Simulation summary

- Au-Cu compound Au3Cu [P6_3/mmc, hexagonal], (10-10) facet, 9.7 Å thick layer: r2SCAN mean distance to the nearest neighbour 2.752 Å, distance between the film's outermost nuclei 7.794 Å, shortest distance between two atoms 2.717 Å